According to r2SCAN, Hf2Pd4Si4Zr (space group C2/m, #12) has an a of 7.856 Å, a cell parameter along the b axis of 13.03 Å and a lattice parameter c of 3.969 Å. According to r2SCAN, BiGaGe2 (space group I-42d, #122) has an a of 6.023 Å and a lattice parameter c of 12.12 Å.